First-principles data

PtAg3 in I4/mmm, (100) surface, 6.1 Å film by r2SCAN+SOC -> E_vac − E_F 4.58 eV
Be₃Se₄Zn in P4̄3m, Bi_Se, 1 in 32 by DFT (r2SCAN) -> net μ_spin per cell 1 μ_B, maximum site-projected spin moment 0.182 μ_B
Cd₂MgSeTe₂ in P3m1, neutral Hᵢ, 36-atom cell by DFT-PBEsol (remark: doubtful: the moment doesn't fit the electron count, so bands are partly filled on this k-mesh) -> net μ_spin per cell 0.778 μ_B, maximum site-projected spin moment 0.059 μ_B
CGeSi₂ in Pmc2₁ by DFT-PBEsol -> average DOS within approximately ±0.4 eV of the Fermi level 0.126 states/eV per atom
BIn₂P₃ in I4̄m2 by DFT (r2SCAN) (remark: doubtful) -> CBM effective mass 0.26 m0
AlPSe₃ in R3, ultrathin sheet, 1 layer by vdW-DF3-opt2 -> directionally averaged hole effective mass (harmonic mean) 0.344 m0
Ge₆MoWZr₈ in I4̄2m by DFT (r2SCAN) -> bulk elastic modulus 150 GPa
HgO₄W in C2/c, Ga_Hg, 1 in 4 by DFT (r2SCAN) (remark: doubtful) -> substitution energy E_sub -1.27 eV
CuO₃Sr₂ in Immm, Be_Cu, 1 in 5 by DFT (r2SCAN) (remark: doubtful: the average over energy may be far from the value at the Fermi level itself, and can even change the other way) -> average DOS within approximately ±0.4 eV of the Fermi level 0.127 states/eV per atom
HgS₃Zn₂(112̄0) in R3m, 3.9 Å film by DFT-PBEsol -> specific surface energy 0.28 J m⁻²
C₃CoN₂PSr₃ in Pm by DFT-PBEsol -> calculated E_g 0.52 eV
GeNi₃(100) in Pmmn, 8.1 Å film by DFT (LDA) -> E_vac − E_F 5.08 eV
NbPt₈ in I4/mmm by r2SCAN+SOC -> average DOS within approximately ±0.2 eV of the Fermi level 0.847 states/eV per atom
At₂Cd in R3̄m by rVV10 -> formation energy from the elements -0.60 eV/atom
YRh2PdGa4 in R-3m by DFT (r2SCAN) -> length of lattice vector a 4.219 Å, lattice parameter c 25.75 Å
CuNiPt₂Ti₂Zn₂ in P4̄m2 by DFT-PBEsol -> length of lattice vector a 4.237 Å, lattice parameter c 6.111 Å